Simulation summary

Crystal	Space group	Method	Formation energy from the elements [eV atom⁻¹]
perovskite SrHfS3	Pnma	r2SCAN	-2.10
CsRb3Cu2As2	Pm	r²SCAN+rVV10	-0.42